## stibnite antimony(III) sulfide
r²SCAN+D3(BJ) results
electron effective mass m*: 0.41 m0

## NiS₆F₂ [C2/m]
TASK results
remark: not the ground state
electron effective mass m*: 1.38 m0

## Cs₂Tl₃I₂Br₃ [C2/m]
PBEsol results
electron effective mass m*: 0.76 m0

## Mg₂GeSiN₄ [Pmn2₁]
PBEsol results
electron effective mass m*: 0.29 m0

## SnGe3Se3Te [R3m]
SCAN results
electron effective mass m*: 0.33 m0

## Ga₄Se₃S [Pmc2₁]
rVV10 results
electron effective mass m*: 0.10 m0

## ZrHf₂Se₃S₃ [Cm]
HSE06+D3(BJ) results
remark: doubtful
electron effective mass m*: 0.56 m0

## MgLu₂TiO₆ [P2₁/c]
SOGGA results
electron effective mass m*: 1.68 m0